{"compound": "interstitial carbon impurity at the (011) twin interface in C54 TiSi2", "system": "coverage of 0.88 solute atoms per nm², with c the longest axis and a the shortest", "method": "RPBE", "remark": "not checked against measurements", "most-stable-site segregation energy, bulk TiSi2 same-site reference, negative when bound [eV]": -0.13}